Simulation summary

- radium palladium oxide (Ra2PdO3) (space group Immm), (001) facet, thickness t = 6.7 Å: r²SCAN surface energy σ 0.44 J/m²
- BaSrTiSnO6 (space group F-43m): WC (remark: doubtful: the cell and its end members may not have kept one structure) enthalpy of mixing ΔH_mix from the Fm-3m end members Ba2TiSnO6 and Sr2TiSnO6 4.742 meV per atom
- ordered Cd0.8Hg0.2Se0.2Te0.8 (space group I-4): GLLB-SC harmonic mean of the directional hole effective masses 0.149 m0
- LaScGe2O7 (space group C2), neutral O interstitial, 33-atom cell, from the pure elements: MACE-MPA-0 (machine-learned potential) ΔEf 1.21 eV
- TaPtSe3Te (space group Cm): rVV10 N(E) within ~0.2 eV of EF 0.587 states/eV per atom
- M-type GdTaO4 (space group C2/c), (110) surface, 9.6 Å film: HSE computed bandgap energy 5.09 eV
- Hf2In5 (space group P4/mbm), (100) surface, 10.2 Å film: GGA-PBEsol surface energy σ 1.31 J/m²
- bismuth selenide (Bi8Se3) (space group C2/m), S incorporated on the Se sublattice (6-fold site), substitution level 1/9: rVV10 a 7.722 Å, unit-cell parameter b 4.447 Å, c-axis lattice parameter 21.61 Å, average distance from the impurity site to the 6 nearest atoms 3.087 Å, relative change in mean atomic volume -0.574 %